Relaxed structures from a DFT study of TiF4 adsorbed on Al-terminated γ-TiAl(110) precovered with 8.8 CH3 per nm²

They can include metastable forms and reference structures, such as a clean host or a free molecule. Learned potentials proposed many of the starting structures, and made any amorphous part.

A slab (Al48C12F4H36Ti37), relaxed in rev-vdW-DF2 with the first 48 atoms held:
137
Lattice="12.1905 0 0 -4.0635 11.2331 0 0 0 30" pbc="T T F"
Al 0 1.404 6
Al 4.064 1.404 6
Al 8.127 1.404 6
Al 0 4.212 6
Al 4.064 4.212 6
Al 8.127 4.212 6
Al 0 7.021 6
Al 4.064 7.021 6
Al 8.127 7.021 6
Al 0 9.829 6
Al 4.064 9.829 6
Al 8.127 9.829 6
Ti 2.032 0 7.404
Ti 6.095 0 7.404
Ti 10.159 0 7.404
Ti 2.032 2.808 7.404
Ti 6.095 2.808 7.404
Ti 10.159 2.808 7.404
Ti -2.032 5.617 7.404
Ti 2.032 5.617 7.404
Ti 6.095 5.617 7.404
Ti -2.032 8.425 7.404
Ti 2.032 8.425 7.404
Ti 6.095 8.425 7.404
Al 0 1.404 8.808
Al 4.064 1.404 8.808
Al 8.127 1.404 8.808
Al 0 4.212 8.808
Al 4.064 4.212 8.808
Al 8.127 4.212 8.808
Al 0 7.021 8.808
Al 4.064 7.021 8.808
Al 8.127 7.021 8.808
Al 0 9.829 8.808
Al 4.064 9.829 8.808
Al 8.127 9.829 8.808
Ti 2.032 0 10.212
Ti 6.095 0 10.212
Ti 10.159 0 10.212
Ti 2.032 2.808 10.212
Ti 6.095 2.808 10.212
Ti 10.159 2.808 10.212
Ti -2.032 5.617 10.212
Ti 2.032 5.617 10.212
Ti 6.095 5.617 10.212
Ti -2.032 8.425 10.212
Ti 2.032 8.425 10.212
Ti 6.095 8.425 10.212
Al -0.009 1.4 11.582
Al 8.146 1.385 11.642
Al -0.009 4.243 11.584
Al 8.151 4.207 11.587
Al 8.129 7.013 11.587
Al -0.017 7.051 11.592
Al 8.126 9.822 11.587
Al 4.042 1.415 11.695
Al 4.064 4.207 11.705
Al 4.071 6.996 11.694
Al 4.07 9.808 11.661
Al -0.028 9.856 11.684
Ti 10.196 2.813 12.938
Ti 1.905 0.008 13.047
Ti 6.088 0.029 13.025
Ti 1.905 2.812 13.002
Ti 1.969 5.603 12.99
Ti 6.169 5.586 13.001
Ti 2.004 8.421 13.018
Ti 6.183 8.399 13.003
Ti -2.116 8.478 13.038
Ti 6.148 11.202 12.958
Ti 6.161 2.784 13.071
Ti -2.035 5.668 13.075
Al 0.01 7.092 14.331
Al -0.121 4.193 14.391
Al 8.26 4.157 14.366
Al 8.166 7.06 14.377
Al 4.147 9.805 14.518
Al 0.016 1.418 14.594
Al 4.043 1.436 14.584
H 6.895 0.368 14.748
H 5.328 6.186 14.724
Al 7.857 9.877 14.739
C 6.188 1.315 14.826
H 6.937 2.224 14.79
H 2.527 3.216 14.846
C 1.944 4.197 14.843
H 2.721 5.042 14.775
C 6.132 7.014 14.841
H 5.531 7.995 14.832
H -1.437 8.95 14.835
C -2.134 9.869 14.849
H -1.449 10.788 14.847
Al 1.023 9.703 15.036
Al 9.342 1.398 15.067
Al 5.278 4.034 15.139
Al 2.685 7.345 15.204
Ti -2.027 5.734 15.723
H 6.007 1.286 15.912
H 1.678 4.254 15.913
H 6.36 6.942 15.919
H -2.394 9.852 15.92
F -0.548 6.998 16.145
F -0.677 4.374 16.185
F 8.653 4.48 16.167
F 8.775 7.057 16.167
C 4.178 9.646 16.547
C 0.174 1.599 16.612
C 3.56 1.552 16.553
C 7.519 9.626 16.721
H 2.87 0.74 16.818
H 3.038 2.485 16.808
H 0.807 2.462 16.86
H 4.442 8.636 16.893
H 6.838 8.786 16.917
H 4.953 10.305 16.945
H 0.658 0.71 17.04
C 8.835 1.568 16.987
C 0.598 9.785 16.977
H 3.229 9.916 17.034
H 11.413 1.746 17.14
C 5.402 4.25 17.095
C 2.793 6.704 17.074
H 7.048 10.524 17.144
H 7.786 1.308 17.192
H 4.424 1.477 17.23
H -0.475 9.905 17.179
H 9.007 2.597 17.326
H 2.053 5.909 17.262
H 3.783 6.313 17.344
H 8.432 9.433 17.307
H 5.884 5.203 17.368
H 0.908 8.84 17.446
H 6.063 3.444 17.46
H 1.121 10.607 17.489
H 9.455 0.904 17.607
H 4.452 4.169 17.639
H 2.573 7.53 17.766

A slab (Al48C12F4H36Ti37), relaxed in rev-vdW-DF2 with the first 48 atoms held:
137
Lattice="12.1905 0 0 -4.0635 11.2331 0 0 0 30" pbc="T T F"
Al 0 1.404 6
Al 4.064 1.404 6
Al 8.127 1.404 6
Al 0 4.212 6
Al 4.064 4.212 6
Al 8.127 4.212 6
Al 0 7.021 6
Al 4.064 7.021 6
Al 8.127 7.021 6
Al 0 9.829 6
Al 4.064 9.829 6
Al 8.127 9.829 6
Ti 2.032 0 7.404
Ti 6.095 0 7.404
Ti 10.159 0 7.404
Ti 2.032 2.808 7.404
Ti 6.095 2.808 7.404
Ti 10.159 2.808 7.404
Ti -2.032 5.617 7.404
Ti 2.032 5.617 7.404
Ti 6.095 5.617 7.404
Ti -2.032 8.425 7.404
Ti 2.032 8.425 7.404
Ti 6.095 8.425 7.404
Al 0 1.404 8.808
Al 4.064 1.404 8.808
Al 8.127 1.404 8.808
Al 0 4.212 8.808
Al 4.064 4.212 8.808
Al 8.127 4.212 8.808
Al 0 7.021 8.808
Al 4.064 7.021 8.808
Al 8.127 7.021 8.808
Al 0 9.829 8.808
Al 4.064 9.829 8.808
Al 8.127 9.829 8.808
Ti 2.032 0 10.212
Ti 6.095 0 10.212
Ti 10.159 0 10.212
Ti 2.032 2.808 10.212
Ti 6.095 2.808 10.212
Ti 10.159 2.808 10.212
Ti -2.032 5.617 10.212
Ti 2.032 5.617 10.212
Ti 6.095 5.617 10.212
Ti -2.032 8.425 10.212
Ti 2.032 8.425 10.212
Ti 6.095 8.425 10.212
Al -0.009 1.4 11.582
Al 8.146 1.386 11.642
Al -0.009 4.243 11.584
Al 8.151 4.208 11.587
Al 8.129 7.013 11.587
Al -0.017 7.051 11.592
Al 8.126 9.822 11.588
Al 4.042 1.415 11.694
Al 4.064 4.208 11.705
Al 4.071 6.997 11.694
Al 4.07 9.809 11.661
Al -0.028 9.856 11.683
Ti 10.197 2.814 12.938
Ti 1.907 0.008 13.047
Ti 6.087 0.03 13.023
Ti 1.906 2.812 13.001
Ti 1.969 5.602 12.99
Ti 6.169 5.587 13.002
Ti 2.005 8.421 13.017
Ti 6.181 8.401 13.004
Ti -2.114 8.479 13.039
Ti 6.149 11.203 12.958
Ti 6.161 2.785 13.07
Ti -2.034 5.669 13.075
Al 0.012 7.092 14.332
Al -0.122 4.192 14.391
Al 8.26 4.158 14.366
Al 8.167 7.061 14.376
Al 4.145 9.807 14.516
Al 0.02 1.418 14.592
Al 4.047 1.436 14.584
H 6.899 0.37 14.744
H 5.33 6.187 14.725
Al 7.856 9.877 14.739
C 6.192 1.315 14.825
H 6.94 2.225 14.787
H 2.527 3.214 14.846
C 1.943 4.196 14.842
H 2.722 5.04 14.775
C 6.133 7.015 14.842
H 5.531 7.997 14.835
H -1.438 8.95 14.837
C -2.134 9.87 14.85
H -1.448 10.788 14.847
Al 1.024 9.702 15.035
Al 9.353 1.407 15.071
Al 5.279 4.034 15.138
Al 2.693 7.344 15.199
Ti -2.026 5.735 15.723
H 6.012 1.286 15.911
H 1.676 4.252 15.912
H 6.362 6.943 15.92
H -2.395 9.854 15.921
F -0.544 6.995 16.146
F -0.677 4.373 16.185
F 8.652 4.484 16.167
F 8.778 7.059 16.167
C 4.173 9.674 16.546
C 0.18 1.593 16.611
C 3.565 1.553 16.554
C 7.517 9.625 16.72
H 2.881 0.737 16.822
H 3.039 2.484 16.808
H 0.806 2.461 16.861
H 4.411 8.662 16.905
H 6.827 8.792 16.914
H 4.964 10.318 16.936
H 0.675 0.707 17.033
C 8.854 1.589 16.991
C 0.597 9.784 16.977
H 3.231 9.974 17.029
H 11.421 1.728 17.144
C 5.399 4.254 17.095
C 2.818 6.711 17.071
H 7.057 10.527 17.147
H 7.794 1.375 17.195
H 4.431 1.485 17.229
H -0.478 9.892 17.176
H 9.067 2.611 17.33
H 2.123 5.877 17.26
H 8.428 9.42 17.305
H 5.896 5.2 17.364
H 3.827 6.376 17.35
H 0.916 8.842 17.447
H 6.045 3.438 17.465
H 1.11 10.611 17.489
H 9.444 0.901 17.613
H 4.446 4.192 17.636
H 2.548 7.526 17.757

A slab (Al48C12F4H36Ti37), relaxed in rev-vdW-DF2 with the first 48 atoms held:
137
Lattice="12.1905 0 0 -4.0635 11.2331 0 0 0 30" pbc="T T F"
Al 0 1.404 6
Al 4.064 1.404 6
Al 8.127 1.404 6
Al 0 4.212 6
Al 4.064 4.212 6
Al 8.127 4.212 6
Al 0 7.021 6
Al 4.064 7.021 6
Al 8.127 7.021 6
Al 0 9.829 6
Al 4.064 9.829 6
Al 8.127 9.829 6
Ti 2.032 0 7.404
Ti 6.095 0 7.404
Ti 10.159 0 7.404
Ti 2.032 2.808 7.404
Ti 6.095 2.808 7.404
Ti 10.159 2.808 7.404
Ti -2.032 5.617 7.404
Ti 2.032 5.617 7.404
Ti 6.095 5.617 7.404
Ti -2.032 8.425 7.404
Ti 2.032 8.425 7.404
Ti 6.095 8.425 7.404
Al 0 1.404 8.808
Al 4.064 1.404 8.808
Al 8.127 1.404 8.808
Al 0 4.212 8.808
Al 4.064 4.212 8.808
Al 8.127 4.212 8.808
Al 0 7.021 8.808
Al 4.064 7.021 8.808
Al 8.127 7.021 8.808
Al 0 9.829 8.808
Al 4.064 9.829 8.808
Al 8.127 9.829 8.808
Ti 2.032 0 10.212
Ti 6.095 0 10.212
Ti 10.159 0 10.212
Ti 2.032 2.808 10.212
Ti 6.095 2.808 10.212
Ti 10.159 2.808 10.212
Ti -2.032 5.617 10.212
Ti 2.032 5.617 10.212
Ti 6.095 5.617 10.212
Ti -2.032 8.425 10.212
Ti 2.032 8.425 10.212
Ti 6.095 8.425 10.212
Al -0.002 1.389 11.583
Al 8.136 1.399 11.65
Al 0.004 4.227 11.575
Al 8.136 4.224 11.598
Al 0.004 7.046 11.587
Al 4.055 6.988 11.646
Al 8.106 7.015 11.601
Al 4.072 9.831 11.642
Al 8.111 9.806 11.616
Al 4.051 1.41 11.682
Al 4.055 4.196 11.678
Al -0.007 9.857 11.667
Ti 10.205 2.818 12.917
Ti 6.097 0.019 13.025
Ti 1.924 2.79 13.001
Ti 1.983 5.571 12.979
Ti 2.025 8.417 12.957
Ti -2.04 8.48 13.009
Ti -2.123 11.231 13.04
Ti 6.133 11.207 12.956
Ti 6.126 2.816 13.063
Ti 6.061 5.624 13.097
Ti -1.96 5.66 13.058
Ti 6.063 8.371 13.089
Al 8.261 4.168 14.326
Al 8.301 7.074 14.276
Al -0.134 4.163 14.395
Al 0.116 7.088 14.365
Al 0.035 1.405 14.564
Al 4.061 1.42 14.6
Al 4.195 9.867 14.561
H 6.94 0.438 14.711
Al 3.789 7.035 14.668
Al 7.889 9.901 14.706
C 6.2 1.337 14.813
H 6.907 2.28 14.77
H 2.639 5.043 14.788
H -1.374 8.948 14.806
C -2.1 9.843 14.831
H -1.438 10.78 14.847
H 2.511 3.22 14.88
C 1.897 4.178 14.858
H 6.567 6.004 14.911
C 5.906 7.014 14.914
H 6.455 8.078 14.913
Al 9.412 1.404 15.077
Al 5.135 4.109 15.126
Al 1.142 9.62 15.084
Ti -2.016 5.729 15.704
H 6.037 1.302 15.902
H 1.617 4.25 15.926
H -2.367 9.8 15.9
H 5.751 7.014 16.011
F 8.637 4.485 16.119
F -0.524 6.967 16.149
F 8.716 7.045 16.083
F -0.712 4.338 16.188
C 0.217 1.533 16.586
C 3.587 1.474 16.57
C 3.279 6.689 16.603
C 3.902 9.919 16.569
C 7.517 9.655 16.687
H 2.985 0.597 16.845
H 2.983 2.354 16.834
H 2.28 7.12 16.768
H 0.819 0.687 16.946
H 0.75 2.452 16.863
H 3.207 5.625 16.863
H 6.924 8.752 16.901
H 3.27 9.107 16.941
H 3.458 10.86 16.92
C 8.983 1.718 16.99
C 0.647 9.667 17.004
C 5.398 4.186 17.085
H 4.88 9.815 17.062
H 6.941 10.515 17.055
H 4.469 1.48 17.228
H 11.468 1.529 17.151
H 7.914 1.908 17.175
H -0.439 9.681 17.168
H 9.536 2.606 17.326
H 3.969 7.144 17.331
H 8.421 9.582 17.313
H 6.131 3.406 17.355
H 5.834 5.152 17.387
H 1.034 8.752 17.479
H 1.083 10.529 17.528
H 9.283 0.863 17.611
H 4.496 4.017 17.689

A slab (Al48C12F4H36Ti37), relaxed in rev-vdW-DF2 with the first 48 atoms held:
137
Lattice="12.1905 0 0 -4.0635 11.2331 0 0 0 30" pbc="T T F"
Al 0 1.404 6
Al 4.064 1.404 6
Al 8.127 1.404 6
Al 0 4.212 6
Al 4.064 4.212 6
Al 8.127 4.212 6
Al 0 7.021 6
Al 4.064 7.021 6
Al 8.127 7.021 6
Al 0 9.829 6
Al 4.064 9.829 6
Al 8.127 9.829 6
Ti 2.032 0 7.404
Ti 6.095 0 7.404
Ti 10.159 0 7.404
Ti 2.032 2.808 7.404
Ti 6.095 2.808 7.404
Ti 10.159 2.808 7.404
Ti -2.032 5.617 7.404
Ti 2.032 5.617 7.404
Ti 6.095 5.617 7.404
Ti -2.032 8.425 7.404
Ti 2.032 8.425 7.404
Ti 6.095 8.425 7.404
Al 0 1.404 8.808
Al 4.064 1.404 8.808
Al 8.127 1.404 8.808
Al 0 4.212 8.808
Al 4.064 4.212 8.808
Al 8.127 4.212 8.808
Al 0 7.021 8.808
Al 4.064 7.021 8.808
Al 8.127 7.021 8.808
Al 0 9.829 8.808
Al 4.064 9.829 8.808
Al 8.127 9.829 8.808
Ti 2.032 0 10.212
Ti 6.095 0 10.212
Ti 10.159 0 10.212
Ti 2.032 2.808 10.212
Ti 6.095 2.808 10.212
Ti 10.159 2.808 10.212
Ti -2.032 5.617 10.212
Ti 2.032 5.617 10.212
Ti 6.095 5.617 10.212
Ti -2.032 8.425 10.212
Ti 2.032 8.425 10.212
Ti 6.095 8.425 10.212
Al 0.046 1.353 11.604
Al 4.05 1.43 11.605
Al 0.032 4.223 11.554
Al 4.035 4.248 11.637
Al 8.097 4.197 11.621
Al 0.015 7.033 11.569
Al 8.134 7.001 11.602
Al -0.008 9.844 11.574
Al 8.089 1.426 11.737
Al 4.054 7.03 11.691
Al 4.045 9.85 11.704
Al 8.159 9.8 11.666
Ti 10.333 2.809 12.914
Ti 10.233 0.011 12.964
Ti 2.02 2.78 12.974
Ti -1.922 5.607 13.037
Ti 1.973 5.646 12.965
Ti -1.949 8.425 13.019
Ti 6.142 8.367 13.015
Ti 1.914 8.485 12.981
Ti -1.95 11.179 13.041
Ti 5.919 0.062 13.052
Ti 6.024 5.545 13.132
Ti 5.855 2.881 13.244
Al 8.365 4.069 14.223
Al 8.146 7.019 14.3
Al 0.073 4.168 14.373
Al -0.024 7.041 14.38
Al 4.256 9.899 14.489
Al 0.069 1.404 14.561
H 2.798 6.263 14.691
Al 0.154 9.803 14.727
Al 3.777 1.378 14.793
H 6.875 2.104 14.798
C 2.017 7.095 14.801
H 2.62 8.06 14.816
H -2.701 8.868 14.777
C -1.994 9.779 14.827
H -2.668 10.719 14.813
H 6.628 0.33 14.875
C 6.05 1.313 14.906
Al 3.448 4.074 14.858
Al 7.062 9.901 15.048
Al 9.466 1.304 15.084
H 6.313 5.297 15.124
C 5.655 4.359 15.177
Al 5.488 7.501 15.31
Ti -2.022 5.603 15.665
H 6.282 3.674 15.768
H 1.757 7.002 15.87
H -1.784 9.752 15.909
H 5.831 1.358 15.984
F 8.651 4.338 16.039
H 4.976 4.704 15.988
F -0.559 4.351 16.144
F 8.714 6.912 16.083
F -0.651 6.947 16.152
C 3.861 9.778 16.488
C 0.201 1.467 16.584
C 2.869 4.506 16.744
C 0.558 9.568 16.7
C 3.513 1.355 16.8
H 3.356 8.854 16.803
H 3.207 10.611 16.782
H 0.927 0.727 16.938
H 0.558 2.455 16.899
H 1.877 4.057 16.908
H 2.755 5.582 16.938
H 1.2 8.698 16.888
C 8.952 1.627 16.979
C 7.562 9.659 16.969
H 11.451 1.283 17.118
H 7.884 1.861 17.108
H 2.72 2.049 17.087
H 4.78 9.867 17.084
H 1.079 10.441 17.115
H 3.207 0.362 17.156
C 5.417 6.956 17.212
H -3.59 9.961 17.161
H 7.467 8.618 17.299
H -0.353 9.415 17.301
H 4.413 1.635 17.374
H 9.525 2.479 17.371
H 6.285 6.314 17.442
H 3.537 4.107 17.524
H 4.511 6.404 17.493
H 9.174 0.747 17.6
H 6.927 10.287 17.612
H 5.472 7.841 17.86

A slab (Al48C12F4H36Ti37), relaxed in rev-vdW-DF2 with the first 48 atoms held:
137
Lattice="12.1905 0 0 -4.0635 11.2331 0 0 0 30" pbc="T T F"
Al 0 1.404 6
Al 4.064 1.404 6
Al 8.127 1.404 6
Al 0 4.212 6
Al 4.064 4.212 6
Al 8.127 4.212 6
Al 0 7.021 6
Al 4.064 7.021 6
Al 8.127 7.021 6
Al 0 9.829 6
Al 4.064 9.829 6
Al 8.127 9.829 6
Ti 2.032 0 7.404
Ti 6.095 0 7.404
Ti 10.159 0 7.404
Ti 2.032 2.808 7.404
Ti 6.095 2.808 7.404
Ti 10.159 2.808 7.404
Ti -2.032 5.617 7.404
Ti 2.032 5.617 7.404
Ti 6.095 5.617 7.404
Ti -2.032 8.425 7.404
Ti 2.032 8.425 7.404
Ti 6.095 8.425 7.404
Al 0 1.404 8.808
Al 4.064 1.404 8.808
Al 8.127 1.404 8.808
Al 0 4.212 8.808
Al 4.064 4.212 8.808
Al 8.127 4.212 8.808
Al 0 7.021 8.808
Al 4.064 7.021 8.808
Al 8.127 7.021 8.808
Al 0 9.829 8.808
Al 4.064 9.829 8.808
Al 8.127 9.829 8.808
Ti 2.032 0 10.212
Ti 6.095 0 10.212
Ti 10.159 0 10.212
Ti 2.032 2.808 10.212
Ti 6.095 2.808 10.212
Ti 10.159 2.808 10.212
Ti -2.032 5.617 10.212
Ti 2.032 5.617 10.212
Ti 6.095 5.617 10.212
Ti -2.032 8.425 10.212
Ti 2.032 8.425 10.212
Ti 6.095 8.425 10.212
Al 0.02 1.37 11.588
Al 4.035 1.434 11.599
Al 0.014 4.222 11.565
Al 4.052 4.243 11.566
Al -0.007 7.024 11.559
Al 8.148 9.807 11.616
Al -0.033 9.865 11.575
Al 8.146 1.423 11.742
Al 8.162 4.18 11.719
Al 8.135 6.971 11.661
Al 4.047 7.055 11.705
Al 4.065 9.825 11.726
Ti 1.971 2.871 12.94
Ti -1.979 8.36 12.93
Ti 2.036 0.022 13.018
Ti 5.963 0.062 13.039
Ti -1.875 5.573 13.035
Ti 6.082 5.6 13.001
Ti 1.918 5.688 13.022
Ti 1.831 8.454 13.032
Ti 6.03 2.79 13.06
Ti 10.369 2.809 13.053
Ti 6.157 8.456 13.116
Ti 6.21 11.174 13.104
Al 3.971 4.274 14.187
Al 3.798 1.548 14.434
Al -0.109 9.882 14.42
Al 0.132 1.374 14.521
Al 8.135 6.907 14.549
Al 8.456 9.732 14.452
Al 3.748 9.835 14.504
Al 8.604 1.417 14.608
Al 0.223 4.208 14.703
Al -0.261 7.098 14.742
H 9.534 3.364 14.755
H 9.621 5.19 14.825
H 2.551 6.11 14.825
C 1.904 7.073 14.802
H 2.628 7.969 14.752
H 6.383 0.342 14.903
C 5.809 1.347 14.899
H 6.51 2.305 14.89
C 10.276 4.241 14.855
Al 4.975 6.796 15.023
H 5.784 8.879 14.966
C 6.476 9.849 14.968
H 5.868 10.85 14.97
Al 6.595 4.493 15.257
H 10.46 4.21 15.946
H 1.681 7.114 15.881
H 5.581 1.371 15.982
H 6.683 9.825 16.056
Ti 2.025 0.104 16.179
F 3.288 1.639 16.22
F -3.151 9.699 16.207
F -0.291 10.165 16.191
H 11.412 1.861 16.456
C 3.51 9.831 16.499
C 8.669 1.601 16.599
C 0.881 4.29 16.609
C 8.226 6.838 16.571
C 0.087 1.213 16.686
H 1.703 3.567 16.716
C -0.615 7.195 16.723
H 2.707 9.117 16.737
H 1.299 5.281 16.834
H 3.148 10.809 16.84
H 9.188 2.53 16.884
C 4.38 6.742 16.929
H 8.914 7.603 16.944
H -1.294 8.03 16.936
H 9.272 0.764 16.986
H 8.578 5.872 16.966
H 7.242 7.031 17.026
H 7.713 1.587 17.137
H -1.09 6.276 17.098
H 3.48 7.325 17.146
H 4.388 9.575 17.108
H 11.852 0.342 17.208
C 6.549 4.066 17.19
H 4.177 5.7 17.219
H 0.291 7.365 17.328
H 0.668 1.799 17.413
H 5.874 3.218 17.398
H 0.129 4.08 17.387
H 7.536 3.815 17.599
H 5.172 7.122 17.594
H 6.175 4.931 17.753
F -1.889 11.205 17.983

A slab (Al48C12F4H36Ti37), relaxed in rev-vdW-DF2 with the first 48 atoms held:
137
Lattice="12.1905 0 0 -4.0635 11.2331 0 0 0 30" pbc="T T F"
Al 0 1.404 6
Al 4.064 1.404 6
Al 8.127 1.404 6
Al 0 4.212 6
Al 4.064 4.212 6
Al 8.127 4.212 6
Al 0 7.021 6
Al 4.064 7.021 6
Al 8.127 7.021 6
Al 0 9.829 6
Al 4.064 9.829 6
Al 8.127 9.829 6
Ti 2.032 0 7.404
Ti 6.095 0 7.404
Ti 10.159 0 7.404
Ti 2.032 2.808 7.404
Ti 6.095 2.808 7.404
Ti 10.159 2.808 7.404
Ti -2.032 5.617 7.404
Ti 2.032 5.617 7.404
Ti 6.095 5.617 7.404
Ti -2.032 8.425 7.404
Ti 2.032 8.425 7.404
Ti 6.095 8.425 7.404
Al 0 1.404 8.808
Al 4.064 1.404 8.808
Al 8.127 1.404 8.808
Al 0 4.212 8.808
Al 4.064 4.212 8.808
Al 8.127 4.212 8.808
Al 0 7.021 8.808
Al 4.064 7.021 8.808
Al 8.127 7.021 8.808
Al 0 9.829 8.808
Al 4.064 9.829 8.808
Al 8.127 9.829 8.808
Ti 2.032 0 10.212
Ti 6.095 0 10.212
Ti 10.159 0 10.212
Ti 2.032 2.808 10.212
Ti 6.095 2.808 10.212
Ti 10.159 2.808 10.212
Ti -2.032 5.617 10.212
Ti 2.032 5.617 10.212
Ti 6.095 5.617 10.212
Ti -2.032 8.425 10.212
Ti 2.032 8.425 10.212
Ti 6.095 8.425 10.212
Al -0.016 1.398 11.622
Al 8.133 1.41 11.588
Al 0 4.213 11.59
Al 4.076 4.183 11.565
Al 8.143 4.239 11.609
Al 4.05 6.94 11.648
Al 8.13 7.044 11.615
Al 0.008 7.063 11.639
Al 4.071 9.787 11.602
Al 8.121 9.829 11.578
Al 4.053 1.419 11.718
Al 0.008 9.864 11.697
Ti 10.128 2.808 12.947
Ti -2.034 5.737 12.945
Ti 6.049 11.196 12.923
Ti 6.202 0.015 13.004
Ti 6.213 2.821 13.02
Ti 6.152 5.568 13.03
Ti 6.064 8.318 12.966
Ti 2.086 8.379 12.996
Ti 1.94 0.031 13.052
Ti 1.952 5.537 13.099
Ti -2.064 8.519 13.056
Ti 1.875 2.787 13.174
Al 4.097 4.135 14.109
Al -0.276 4.22 14.248
Al 7.91 9.835 14.252
Al 4.194 1.363 14.549
Al 4.134 9.776 14.547
Al 8.343 1.417 14.613
Al 3.965 6.92 14.588
Al 8.175 7.044 14.578
Al 0.018 7.083 14.572
Al 11.642 1.365 14.704
Al 9.114 4.26 14.947
H 6.659 3.289 14.955
C 5.966 4.197 14.952
H 6.599 5.162 14.962
H -1.605 9.006 14.986
C -2.317 9.905 14.965
H -1.681 10.865 14.981
Al 1.157 9.807 15.066
C 1.379 4.048 15.399
H 1.965 3.103 15.474
H 2.019 4.909 15.651
H 5.616 4.188 16
H -2.664 9.896 16.018
H 0.673 3.972 16.259
C 4.004 1.743 16.538
C 4.712 9.625 16.474
C 7.851 1.414 16.569
C 4.012 6.49 16.565
C -0.176 6.782 16.557
C 8.027 7.456 16.556
H 5.342 8.736 16.599
C -0.168 1.275 16.668
H 7.545 8.431 16.742
H 5.326 10.505 16.712
H 7.235 0.534 16.793
H 3.601 2.742 16.77
H 3.67 5.468 16.804
H -0.687 5.83 16.759
H 0.909 1.253 16.899
H 7.276 2.304 16.859
C 9.005 4.36 16.929
H 3.34 1.011 17.026
H 4.992 1.668 17.017
H 5.031 6.593 16.971
H 0.81 6.742 17.049
H 9.023 7.478 17.029
H -0.766 7.572 17.044
C 0.867 9.832 17.025
H 11.571 0.359 17.09
H 7.422 6.705 17.087
H 3.361 7.183 17.121
H 8.743 1.369 17.213
H -0.604 2.128 17.213
H 9.503 5.287 17.246
H 3.887 9.568 17.2
H 9.54 3.49 17.34
H -0.193 9.832 17.324
H 7.99 4.362 17.351
H 1.338 8.941 17.467
H 1.337 10.723 17.465
F -0.292 4.153 18.794
F -2.023 6.356 19.596
Ti -1.404 4.764 20.027
F 9.469 3.627 20.283
F -0.51 4.917 21.533

A slab (Al48C12F4H36Ti37), relaxed in rev-vdW-DF2 with the first 48 atoms held:
137
Lattice="12.1905 0 0 -4.0635 11.2331 0 0 0 30" pbc="T T F"
Al 0 1.404 6
Al 4.064 1.404 6
Al 8.127 1.404 6
Al 0 4.212 6
Al 4.064 4.212 6
Al 8.127 4.212 6
Al 0 7.021 6
Al 4.064 7.021 6
Al 8.127 7.021 6
Al 0 9.829 6
Al 4.064 9.829 6
Al 8.127 9.829 6
Ti 2.032 0 7.404
Ti 6.095 0 7.404
Ti 10.159 0 7.404
Ti 2.032 2.808 7.404
Ti 6.095 2.808 7.404
Ti 10.159 2.808 7.404
Ti -2.032 5.617 7.404
Ti 2.032 5.617 7.404
Ti 6.095 5.617 7.404
Ti -2.032 8.425 7.404
Ti 2.032 8.425 7.404
Ti 6.095 8.425 7.404
Al 0 1.404 8.808
Al 4.064 1.404 8.808
Al 8.127 1.404 8.808
Al 0 4.212 8.808
Al 4.064 4.212 8.808
Al 8.127 4.212 8.808
Al 0 7.021 8.808
Al 4.064 7.021 8.808
Al 8.127 7.021 8.808
Al 0 9.829 8.808
Al 4.064 9.829 8.808
Al 8.127 9.829 8.808
Ti 2.032 0 10.212
Ti 6.095 0 10.212
Ti 10.159 0 10.212
Ti 2.032 2.808 10.212
Ti 6.095 2.808 10.212
Ti 10.159 2.808 10.212
Ti -2.032 5.617 10.212
Ti 2.032 5.617 10.212
Ti 6.095 5.617 10.212
Ti -2.032 8.425 10.212
Ti 2.032 8.425 10.212
Ti 6.095 8.425 10.212
Al -0.005 1.375 11.593
Al 0.027 4.218 11.594
Al 4.051 4.182 11.569
Al 4.057 6.991 11.595
Al 0.012 7.084 11.649
Al 4.089 9.834 11.596
Al 8.116 9.797 11.566
Al 4.056 1.365 11.657
Al 8.138 1.466 11.652
Al 8.134 4.227 11.688
Al 8.12 6.982 11.656
Al 0.006 9.845 11.686
Ti 10.156 0.005 12.929
Ti 2.025 5.624 12.933
Ti 6.193 0.04 13.002
Ti 1.982 2.705 12.966
Ti 6.027 2.823 13.02
Ti 10.271 2.855 12.995
Ti 5.997 5.56 13.038
Ti -1.93 5.66 12.997
Ti 6.045 8.319 12.964
Ti -2.096 8.44 13.018
Ti 2.139 8.474 12.999
Ti -2.131 11.178 13.035
Al 3.857 4.159 14.24
Al 7.923 9.774 14.232
Al 4.073 1.349 14.545
Al 8.144 6.965 14.543
Al -0.21 1.354 14.633
Al 8.391 1.489 14.556
Al 0.138 4.201 14.576
Al 3.851 6.971 14.634
Al 0.252 7.103 14.56
Al 4.203 9.816 14.573
C 5.831 4.185 14.934
H -1.604 8.9 14.95
C -2.295 9.802 14.934
H 6.521 3.283 14.95
H 6.484 5.134 14.952
H -1.643 10.751 14.951
Al 9.429 4.222 15.131
Al 1.298 9.833 15.15
H 5.481 4.184 15.986
H -2.65 9.8 15.983
C 7.777 1.504 16.478
C 3.872 1.681 16.533
C 0.635 4.109 16.528
C -0.351 7.127 16.486
C 7.936 7.332 16.525
C 4.719 9.729 16.52
C -0.144 0.928 16.599
C 3.911 6.559 16.603
H 7.121 0.643 16.652
H 3.346 2.629 16.731
H 1.23 3.2 16.694
H -1.014 6.272 16.665
H 7.434 8.297 16.707
H 5.314 8.82 16.681
H 7.22 2.408 16.754
H 1.265 4.974 16.777
H 3.494 5.562 16.825
H -0.895 8.037 16.772
H 5.354 10.594 16.759
H 7.567 11.161 16.814
H 3.287 0.886 17.021
H 0.879 0.962 17.006
H 4.855 1.729 17.025
H 4.933 6.593 17.012
H 7.318 6.565 17.017
H 8.912 7.355 17.032
C 9.12 4.322 17.084
C 1.047 9.917 17.111
H 8.639 1.412 17.156
H 11.44 1.653 17.166
H -0.215 4.09 17.227
H 0.516 7.027 17.157
H 3.303 7.292 17.159
H 3.878 9.714 17.227
H 8.042 4.383 17.29
H -0.008 9.945 17.418
H 9.597 5.21 17.521
H 1.536 10.809 17.527
H 9.52 3.424 17.577
H 1.504 9.027 17.571
F 5.814 4.118 18.397
Ti 6.73 4.097 19.915
F 7.793 2.697 19.969
F 7.653 5.585 20.081
F 5.592 3.989 21.249
